Calculated properties

Task: estimate the optB86b-vdW on r2SCAN geometries result for Ag migration by the vacancy mechanism in OsAl (Pm-3m) (on Al's site, paired with a vacancy of Al) (remark: the same calculation in r2SCAN missed its lab check; an upper bound).
Answer: E_a for diffusion at constant c_v 2.42 eV

Task: estimate the harmonic transition-state theory on RPBE//rev-vdW-DF2 result for the elementary step Al(CH3CH(CH2)CH3)2(Me-amd)* → Al(CH3CH(CH2)CH3)2* + Me-amd* on the mixed Al/Ru termination of RuAl(110) (Me-amd: N,N'-dimethylacetamidinate).
Answer: log10 k_b (s⁻¹ per site, unit coverages) at 300 °C 5.0 and log10 of the reactive sticking probability at 300 °C -12.3